Q: What does r²SCAN give for W2MoN3 (space group P-6m2)?
A: The lattice constant a is 2.860 Å, the lattice constant c is 8.668 Å, the density is 13.67 g/cm³ and the mean distance to the nearest neighbour is 2.169 Å.

Q: What does PBEsol give for ordered YTa0.5Nb0.5O4 (space group C2) (-1.5% (100) biaxial strain)?
A: The lattice constant a is 6.945 Å, the lattice constant b is 10.74 Å, the lattice constant c is 4.971 Å, the density is 6.775 g/cm³, the mean distance to the nearest neighbour is 1.957 Å and the shortest distance from O to its first shell of neighbours is 1.847 Å.

Q: What does r²SCAN give for rock salt CsF (space group Fm-3m)?
A: The lattice constant a is 6.014 Å, the density is 4.638 g/cm³, the mean distance to the nearest neighbour is 3.007 Å, the shortest distance from Cs to its first shell of neighbours is 3.007 Å and the longest distance from Cs to its first shell of neighbours is 3.007 Å.
As measured, it has a = 6.02 Å (NaCl structure, 293 K) and a density of 4.64 g/cm³ (single crystal).

Task: estimate the PBE+U result for BaMnGa4O8 (space group Imm2).
Answer: lattice constant a 8.154 Å, lattice constant b 9.180 Å and lattice constant c 5.162 Å